Computed values

We ran PBEsol on r2SCAN+rVV10 geometries on Ruddlesden-Popper Sr5Ti4O13 ((001) film clamped to the lattice of LaNiO3, space group Ccce, the ideal Ruddlesden-Popper cell's axes a ≤ b) (remark: not checked against measurements) and found that its average strontium Born charge along a is 2.47 e, its average Born dynamical charge of Sr along b is 2.47 e, its avg. Sr Born effective charge (BEC, cc component) is 2.66 e, its average titanium Born charge along a is 7.35 e, its average Born dynamical charge of Ti along b is 7.35 e and its avg. Ti Born effective charge (BEC, cc component) is 6.07 e.